{"compound": "Zr3SnO8", "space_group": "P2", "method": "a calculation of effective masses (r²SCAN on HSE06's structure, without spin-orbit coupling)", "DOS effective mass of electrons m_de [m_0]": 1.30, "hole DOS mass [m_0]": 7.22, "⟨m_h*⟩ [m_0]": 3.63, "minimum energy separation to the next conduction band for states near the CBM [eV]": 0.78, "electron effective mass in the lightest direction [m_0]": 0.95, "effective electron mass m_n* in the direction of largest mass [m_0]": 2.08}
{"compound": "Ca2H2O", "space_group": "No. 164", "method": "a calculation of effective masses (r²SCAN on HSE06's structure, without spin-orbit coupling)", "DOS effective mass of electrons m_de [m_0]": 2.07, "hole DOS mass [m_0]": 0.65, "⟨m_h*⟩ [m_0]": 0.65, "minimum energy separation to the next conduction band for states near the CBM [eV]": 2.75, "electron effective mass in the lightest direction [m_0]": 0.84, "effective electron mass m_n* in the direction of largest mass [m_0]": 0.87}
{"compound": "LiZn2GeO3N", "space_group": "No. 31", "method": "a calculation of effective masses (r²SCAN on HSE06's structure, without spin-orbit coupling)", "DOS effective mass of electrons m_de [m_0]": 0.30, "hole DOS mass [m_0]": 2.50, "⟨m_h*⟩ [m_0]": 2.12, "minimum energy separation to the next conduction band for states near the CBM [eV]": 3.47, "electron effective mass in the lightest direction [m_0]": 0.30, "effective electron mass m_n* in the direction of largest mass [m_0]": 0.31}
{"compound": "LiAgGaAlO4", "space_group": "No. 7", "method": "r²SCAN+rVV10", "DOS effective mass of electrons m_de [m_0]": 0.40, "hole DOS mass [m_0]": 2.89, "minimum energy separation to the next conduction band for states near the CBM [eV]": 3.78, "electron effective mass in the lightest direction [m_0]": 0.37, "effective electron mass m_n* in the direction of largest mass [m_0]": 0.44, "abs(E_c↑ − E_c↓) [eV]": 0.00}
{"compound": "Mg2GeS4", "space_group": "No. 74", "method": "r²SCAN+rVV10", "DOS effective mass of electrons m_de [m_0]": 0.47, "hole DOS mass [m_0]": 3.39, "minimum energy separation to the next conduction band for states near the CBM [eV]": 0.14, "electron effective mass in the lightest direction [m_0]": 0.32, "effective electron mass m_n* in the direction of largest mass [m_0]": 0.67, "abs(E_c↑ − E_c↓) [eV]": 0.00}